[DFT (PBEsol)] Si(110) surface with all other sites capped by H, band of the umbrella of CH3 bonded to Si (one mode per cell) at the reacting site after the step Ga(CH3)3(g) → Ga(CH3)2* + CH3* (at two bonded surface atoms (bare Si and bare Si)), 1.3 nm² supercell (remark: the product may have lower forms): harmonic wavenumber = 1188 cm-1